Computed values

At the HSE06 on r2SCAN geometries level, an O atom (bonded to 2 In and 1 Ga at 1.84 to 2.14 Å) in amorphous mixed oxide of indium, gallium and zinc in the atomic proportions 5:1:3 (undefected host, quenched structure no. 2) (remark: such values missed their lab check; a learned potential made the glass) shows a ¹⁷O quadrupolar coupling constant C_Q of 5.67 MHz.